Calculations on RhIrB2O6 in R-3 with r²SCAN yield a calculated Eg^dir of 1.69 eV and a calculated energy gap including spin-orbit interaction of 1.59 eV.

With r2SCAN+U shifted to the HSE06 gap, we obtain for V(CO3)2 (vanadium(IV) carbonate) in P2_1/c a calculated absorption onset energy minus bandgap of 0.20 eV, an optical absorption edge at 10 μm⁻¹ (direct transitions only) of 2.93 eV, an optical absorption coefficient for vertical transitions at a wavelength of 589 nm of 0.00 per μm and a maximum theoretical PV efficiency for a 0.5-micrometer-thick absorber (direct absorption only) of 6.6 %.

With r2SCAN+rVV10, we obtain for C8H6AgN3O2 in P21/c a hole effective mass along [010] of 4.5 m0 and an effective hole mass along the crystallographic c axis of 22 m0.

With r2SCAN+rVV10, we obtain for NH4LiPO3F in P21/c an elastic tensor component C46 of -4.9 GPa.

With r²SCAN, we obtain for Ru5Zr2GeSi2 in P4/mbm a number of electrons in occupied 4p states per Ge atom of 2.7, a DOS-weighted average of E − EF over occupied Ge 4p states of -4.09 eV, a number of electrons in occupied 3p states per Si atom of 2.6 and a DOS-weighted average of E − EF over occupied Si 3p states of -4.74 eV.

With r²SCAN, we obtain for PtYLiGe in F-43m a closest Li–Ge contact distance of 2.82 Å, a closest Li–Y contact distance of 2.82 Å and a closest Y–Pt contact distance of 2.82 Å.

With r²SCAN, we obtain for NiLi2H6 in Fm-3m a number of electrons in occupied 3d states per Ni atom of 8.7, an occupied Ni 3d band center relative to the valence band maximum of -1.49 eV, a number of electrons in occupied 1s states per H atom of 1.3 and an occupied H 1s band center relative to the valence band maximum of -2.25 eV.

With r2SCAN+rVV10, we obtain for C12H24N3O12Tb in R3 a mean net atomic charge of N from Bader analysis of -1.31 e, a mean net atomic charge of H from Bader analysis of 0.27 e, a mean net atomic charge of Tb from Bader analysis of 2.30 e, a mean net atomic charge of C from Bader analysis of 0.88 e and a mean net atomic charge of O from Bader analysis of -1.29 e.

Calculations on AlCoSi in F-43m with r²SCAN yield an ε″ (interband, 3 eV) of 4.5 and an ε″ (interband, 5 eV) of 6.1.

Calculations on Al3Zn3Sc2 in Pmmm with r²SCAN yield a reflectivity (450 nm) of 54 %, a reflectivity (550 nm) of 57 %, a reflectivity (633 nm) of 54 % and a reflectivity (650 nm) of 54 %.

With r2SCAN+rVV10, we obtain for GaNaK2P2 in Ibam a phosphorus electric field gradient (Vzz) of -5.76 ×10²¹ V/m² and an EFG asymmetry (P) of 0.22.

Calculations on La3Ag2Au4 in C2/m with r²SCAN yield an elastic tensor component C46 of 3.5 GPa.

With HSE06, we obtain for Sr2MnAlO6 in Fm-3m a calculated band gap in one spin channel of 3.27 eV.

Calculations on Pd5S2 in C2/c with r²SCAN yield a density of states at the Fermi level of 0.54 per eV per atom.

Calculations on BiFeIrO6 in P-31c with r2SCAN+U yield a magnetization M of 0.1 μB/atom.

Calculations on ZrNi12 in I4/mmm with r²SCAN yield a ρλ along the worst axis of 11.5 ×10⁻¹⁶ Ω m² and a transport spin polarization Pt of 34 %.